First-principles data

Q: What does PBEsol give for In2GaPAs2 [No. 115] (under biaxial strain of +2% in the (001) plane, other dimensions fixed)?
A: The mean nearest-neighbour (NN) spacing is 2.549 Å, the shortest bond length from Ga to its first coordination sphere is 2.462 Å and the longest Ga–neighbour distance in the first coordination sphere is 2.513 Å.

Task: estimate the PBE result for ordered PtGe0.5Si0.5 [No. 31] (under biaxial strain of +3% in the (001) plane, other dimensions fixed).
Answer: mean nearest-neighbour (NN) spacing 2.491 Å, shortest bond length from Si to its first coordination sphere 2.442 Å and longest Si–neighbour distance in the first coordination sphere 2.743 Å

Task: estimate the PBE result for FeNi2 [No. 65] (under biaxial strain of +1.5% in the (100) plane, other dimensions fixed).
Answer: mean nearest-neighbour (NN) spacing 2.517 Å, shortest bond length from Fe to its first coordination sphere 2.514 Å and longest Fe–neighbour distance in the first coordination sphere 2.571 Å

Q: What does PBE give for PbSrHf2O6 [No. 99] (using the PbSrTi2O6 cell parameters)?
A: The mean nearest-neighbour (NN) spacing is 2.100 Å and the mean bond length between the Hf site and its 5 nearest neighbours is 1.976 Å.

Task: estimate the PBE result for CoB [Pnma] (+2.4% uniaxial strain along [010], other dimensions held).
Answer: mean nearest-neighbour (NN) spacing 1.978 Å, shortest bond length from Co to its first coordination sphere 2.083 Å and longest Co–neighbour distance in the first coordination sphere 2.176 Å

Q: What does PBE give for Mn2Ir4HgGe [No. 166] (using the Mn2Co4HgGe cell parameters)?
A: The mean nearest-neighbour (NN) spacing is 2.460 Å and the avg. 1NN shell distance (Ir site) is 2.660 Å.

Task: estimate the PBE result for LaAl3O6 [R3] (on the lattice of InAl3O6).
Answer: mean nearest-neighbour (NN) spacing 1.913 Å and mean bond length between the La site and its 6 nearest neighbours 2.463 Å

Task: estimate the PBEsol result for Zr2GeSiO8 [No. 143] (+1.5% strain along [11-20], no Poisson relaxation).
Answer: mean nearest-neighbour (NN) spacing 1.730 Å, shortest bond length from Ge to its first coordination sphere 1.741 Å and longest Ge–neighbour distance in the first coordination sphere 1.744 Å

Q: What does PBEsol give for Al2ScN3 [No. 156] (using the Al2GaN3 cell parameters)?
A: The mean nearest-neighbour (NN) spacing is 1.878 Å and the mean bond length between the Sc site and its 4 nearest neighbours is 1.990 Å.

Q: What does PBEsol give for Pd2NiGe2Si [P-4m2] (-3.6% biaxial strain in the (001) plane, other dimensions held)?
A: The mean nearest-neighbour (NN) spacing is 2.423 Å, the shortest bond length from Ge to its first coordination sphere is 2.494 Å and the longest Ge–neighbour distance in the first coordination sphere is 2.848 Å.

Task: estimate the r²SCAN result for Pt2Ni2SiGe3 [No. 6] (under biaxial strain of +3% in the (010) plane, other dimensions fixed).
Answer: mean nearest-neighbour (NN) spacing 2.425 Å, shortest bond length from Si to its first coordination sphere 2.345 Å and longest Si–neighbour distance in the first coordination sphere 2.969 Å

Task: estimate the PBE result for Co2Ag2AlAs [No. 156] (+4.5% strain along [0001], no Poisson relaxation).
Answer: mean nearest-neighbour (NN) spacing 2.458 Å, shortest bond length from Al to its first coordination sphere 2.338 Å and longest Al–neighbour distance in the first coordination sphere 2.338 Å

Task: estimate the PBEsol result for gamma-Li2BeSiO4 (under biaxial strain of -1.5% in the (001) plane, other dimensions fixed).
Answer: mean nearest-neighbour (NN) spacing 1.697 Å, shortest bond length from Si to its first coordination sphere 1.630 Å and longest Si–neighbour distance in the first coordination sphere 1.643 Å

Task: estimate the PBE result for W3GeSi5 [Imm2] (+2.25% shear strain between [100] and [001]).
Answer: mean nearest-neighbour (NN) spacing 2.600 Å, shortest bond length from Ge to its first coordination sphere 2.652 Å and longest Ge–neighbour distance in the first coordination sphere 2.714 Å

Task: estimate the PBEsol result for B4 MgO (under biaxial strain of +3% in the (11-20) plane, other dimensions fixed).
Answer: mean nearest-neighbour (NN) spacing 2.011 Å, shortest bond length from O to its first coordination sphere 2.011 Å and longest O–neighbour distance in the first coordination sphere 2.024 Å

Task: estimate the rev-vdW-DF2 result for ordered W0.5Mo0.5Te2 [No. 187] (under biaxial strain of +4.5% in the (0001) plane, other dimensions fixed).
Answer: mean nearest-neighbour (NN) spacing 2.769 Å, shortest bond length from W to its first coordination sphere 2.770 Å and longest W–neighbour distance in the first coordination sphere 2.770 Å

Q: What does PBE give for hcp Rh (+2.4% strain along [11-20], no Poisson relaxation)?
A: The mean nearest-neighbour (NN) spacing is 2.705 Å, the shortest bond length from Rh to its first coordination sphere is 2.705 Å and the longest Rh–neighbour distance in the first coordination sphere is 2.790 Å.

Task: estimate the PBE result for Fe3Al3Se4O4 [No. 160] (using the Fe3Al3S4O4 cell parameters).
Answer: mean nearest-neighbour (NN) spacing 2.055 Å and mean bond length between the Se site and its 4 nearest neighbours 2.404 Å

Q: What does PBEsol give for a 2D slab of ordered Bi2Te0.5Se2.5?
A: The mean nearest-neighbour (NN) spacing is 2.899 Å, the out-of-plane distance between the outermost atoms is 7.179 Å, the cell parameter a is 4.148 Å, the lattice parameter b is 7.181 Å and the mean bond length between the Te site and its 3 nearest neighbours is 3.020 Å.

Q: What does PBE give for HfMoO5 [No. 107] (using the WMoO5 cell parameters)?
A: The mean nearest-neighbour (NN) spacing is 1.822 Å and the mean bond length between the Hf site and its 5 nearest neighbours is 1.976 Å.

Task: estimate the r²SCAN result for GeSc2SeTe3 [No. 44] (+1.6% strain along [010], no Poisson relaxation).
Answer: mean nearest-neighbour (NN) spacing 2.798 Å

Task: estimate the PBE result for BaPbP [No. 187] (using the SrPbP cell parameters).
Answer: mean nearest-neighbour (NN) spacing 3.066 Å and mean bond length between the Ba site and its 12 nearest neighbours 3.559 Å

Task: estimate the LDA result for a sheet of SnPbSSe (+1.5% biaxial strain in its plane).
Answer: mean nearest-neighbour (NN) spacing 2.658 Å, out-of-plane distance between the outermost atoms 2.763 Å, shortest bond length from S to its first coordination sphere 2.630 Å and longest S–neighbour distance in the first coordination sphere 2.733 Å

Q: What does PBE give for GeCO4 [No. 5] (using the SiCO4 cell parameters)?
A: The mean nearest-neighbour (NN) spacing is 1.476 Å and the mean bond length between the Ge site and its 4 nearest neighbours is 1.767 Å.

Q: What does PBEsol give for Fe2RuPb [No. 225] (using the Fe2RuGa cell parameters)?
A: The mean nearest-neighbour (NN) spacing is 2.523 Å and the mean bond length between the Pb site and its 8 nearest neighbours is 2.523 Å.

Q: What does LDA give for B2NP [R3m] (-2.4% biaxial strain in the (0001) plane, other dimensions held)?
A: The mean nearest-neighbour (NN) spacing is 1.652 Å, the shortest bond length from B to its first coordination sphere is 1.554 Å and the longest B–neighbour distance in the first coordination sphere is 1.944 Å.

Q: What does PBE give for HfSiC2 [No. 6] (using the TiSiC2 cell parameters)?
A: The mean nearest-neighbour (NN) spacing is 1.926 Å and the mean bond length between the Hf site and its 4 nearest neighbours is 2.176 Å.

Q: What does PBE give for YGa2N3 [No. 164] (using the YSc2N3 cell parameters)?
A: The mean nearest-neighbour (NN) spacing is 2.302 Å and the mean bond length between the Ga site and its 6 nearest neighbours is 2.287 Å.

Task: estimate the PBE result for CuNiSn [No. 139] (using the CuAuSn cell parameters).
Answer: mean nearest-neighbour (NN) spacing 2.671 Å and mean bond length between the Ni site and its 9 nearest neighbours 2.801 Å

Q: What does PBEsol give for a 2D slab of ordered HfS1.5Se0.5?
A: The mean nearest-neighbour (NN) spacing is 2.544 Å, the out-of-plane distance between the outermost atoms is 3.053 Å, the cell parameter a is 3.622 Å, the lattice parameter b is 6.263 Å and the mean bond length between the Hf site and its 6 nearest neighbours is 2.559 Å.

Q: What does PBE give for YLuAl2O6 [No. 146] (using the LuBiAl2O6 cell parameters)?
A: The mean nearest-neighbour (NN) spacing is 1.984 Å and the mean bond length between the Y site and its 6 nearest neighbours is 2.360 Å.

Task: estimate the PBEsol result for a sheet of Sn3Ge5S4Se4 (+3% biaxial strain in its plane).
Answer: mean nearest-neighbour (NN) spacing 2.514 Å, out-of-plane distance between the outermost atoms 8.057 Å, shortest bond length from S to its first coordination sphere 2.382 Å and longest S–neighbour distance in the first coordination sphere 2.710 Å